Hf2ZrNi4P4 (I-42m) by HISS -> density of states N(E) averaged over approximately E_F ± 0.4 eV 0.172 states/eV per atom
W6Fe7 μ phase by DFT (PBEsol) (remark: doubtful) -> computed band gap 0.00 eV
Cu5S4Te (I-4) by WC (remark: doubtful: it includes the strain energy of another functional's geometry) -> heat of formation -0.17 eV/atom
Pt8Cu (I4/mmm) by HSE06 hybrid DFT -> volume 14.8 Å³ per atom
Pb5S2Se2Te (C2/m) by OFR2 (remark: doubtful: it includes the strain energy of another functional's geometry) -> heat of formation -0.60 eV/atom
Ca2AuO2Cl (R-3m) by MACE-MPA-0+D3(BJ) (machine-learned potential) -> Voigt–Reuss–Hill shear modulus 21.31 GPa, polycrystalline Young's modulus (Hill) 57.80 GPa, C11 102.0 GPa, C12 58.61 GPa, C13 42.71 GPa, C33 112.6 GPa
C5H5NTe3 (P-1) by rVV10 -> computed band gap 0.16 eV
LaCrC2 (Amm2), spins 120° spiral by SOGGA -> highest spin magnetic moment among all atomic sites 0.781 Bohr magnetons, relative energy (ferromagnetic start = 0) 73.89 meV per Cr atom
Ba2IrPtSe6 (Fm-3m), at 6 GPa by r2SCAN meta-GGA -> unit-cell edge length a 9.863 Å, density ρ 7.862 g/cm³, mean nearest-neighbour distance 2.666 Å, shortest bond length from Pt to its first coordination sphere 2.473 Å, first-shell Pt bond distance (max.) 2.473 Å, volume change -6.789 %
AlB2N2P (P3m1) by HSE06 hybrid DFT -> computed band gap 1.70 eV
LaHfSbO6 (P312) by SevenNet-0 (machine-learned potential) (remark: without LO-TO splitting) -> highest optical phonon frequency at Γ 631 1/cm
LaYPt4Ni6 (Immm), spins ferromagnetic by HSE06 hybrid DFT -> computed band gap 0.00 eV
Ga5P2AsSb2 (I-4m2), -2% biaxial strain in the (001) plane by PET-MAD-S 1.6 (machine-learned potential) -> volume 23.5 Å³ per atom
IrNi7 (Fm-3m), -1.5% uniaxial strain along [001] by MACE-MPA-0 (machine-learned potential) -> volume 11.4 Å³ per atom
Sc5AsSe4 (Immm) by MACE-MPA-0 (machine-learned potential) (remark: without LO-TO splitting) -> highest optical phonon frequency at Γ 230 1/cm
CdHfF6 (R-3) by r2SCAN0 -> computed band gap 9.29 eV